amorphous SiO2 with an amorphous HfO2 overlayer, O atom (bonded to 1 O at 1.45 Å and 3 Hf at 2.19 to 2.27 Å; bonded to the added O; 3.0 Å into the amorphous HfO2 from the interface) at interstitial O (charge 0; 3.4 Å into the amorphous HfO2 from the interface) in a stack by PBEsol ΔSCF on HSE06 geometries (remark: atoms' shifts narrowly missed their lab check; one small model of the interface) => E_B − ⟨E_B⟩ for O 1s (average taken inside the amorphous HfO2 without the defect) 2.62 eV, oxygen 1s chemical shift excluding final-state screening, referred to the average photoemission line inside the amorphous HfO2 film without the defect 2.54 eV, O 1s binding energy shift arising from final-state effects, relative to the average line inside the amorphous HfO2 in the absence of the defect 0.08 eV
SiO2 on Si0.75Ge0.25(110) biaxially strained to the Si lattice constant, O atom (bonded to 1 Si at 1.60 Å and 1 P at 1.60 Å with an angle of 148°; bonded to the added P; 3.0 Å into the amorphous SiO2 from the interface) at a Si dangling bond (backed by three O) with P in place of the Si (charge 0; 4.3 Å into the amorphous SiO2 from the interface) in a stack by r2SCAN ΔSCF on HSE06 geometries (remark: atoms' shifts narrowly missed their lab check; one small model of the interface) => E_B − ⟨E_B⟩ for O 1s (average taken inside the amorphous SiO2 without the defect) -0.05 eV